r2SCAN+rVV10 gives the reaction OH* + EtOH → OEt* + H2O (surface group's replacement) on hydroxylated monoclinic HfO2(-111), with 2.3 terminal OH and 2.3 bridging OH per nm² (1.31 nm² cell) a change in outward dipole moment per cell from the pre-reaction to the post-reaction surface (any gaseous product removed) of 0.22 e Å.